First-principles data

| formula | space group | case | method | remark | surface energy [J m⁻²] |
|---|---|---|---|---|---|
| (001) AuAg3 surface | Cmcm | 4.7 Å film | DFT (PBEsol) | - | 0.96 |
| (111) L12 TaRh3 surface | Pm-3m | 17.8 Å film | DFT-LDA | doubtful: it includes the strain energy of another functional's geometry | 2.91 |
| (010) Tl5F3Br2 surface | C2/m | 4.3 Å film | hybrid DFT (HSE06) | doubtful: it includes the strain energy of another functional's geometry | 0.04 |
| (010) BiInSe3 surface | Pnma | 4.1 Å film | PET-MAD-S 1.6 (machine-learned potential) | - | 0.20 |
| BaIr8P4 | I4/m | (110) surface, 7.3 Å film | hybrid DFT (HSE06) | doubtful: it includes the strain energy of another functional's geometry | 1.94 |
| (100) LaPtGe3 surface | P2/m | 8.5 Å film | hybrid DFT (HSE06) | doubtful: it includes the strain energy of another functional's geometry | 1.11 |
| HfWS4 | P21 | (100) surface, 11.3 Å film | WC | doubtful: it includes the strain energy of another functional's geometry | 0.65 |
| (010) PbSnSSe surface | P21/m | 8.4 Å film | TPSS | doubtful: it includes the strain energy of another functional's geometry | 0.17 |
| (10-10) Y6RuSb2 surface | P-62m | 7.0 Å film | DFT (PBEsol) | - | 1.03 |
| Nb2Co3Ag | Ama2 | (010) surface, 4.1 Å film | DFT (PBEsol) | - | 2.30 |
| (100) PdAu2Zn6 surface | C2/m | 16.7 Å film | DFT (r2SCAN) | - | 1.24 |
| (110) RbAg3Se2 surface | C2/m | 8.3 Å film | DFT (r2SCAN) | - | 0.32 |
| (010) Mg2TaN3 surface | C2/m | 9.2 Å film | optPBE-vdW | - | 3.09 |
| CaRuB | P4/nmm | (100) surface, 9.9 Å film | mBEEF | doubtful: it includes the strain energy of another functional's geometry | 1.35 |
| (100) Rb2MgHF3 surface | Immm | 6.1 Å film | DFT (PBEsol) | - | 0.38 |
| (100) V2WCr3 surface | Cmmm | 8.3 Å film | rMS-RPBEl | doubtful: it includes the strain energy of another functional's geometry | 3.23 |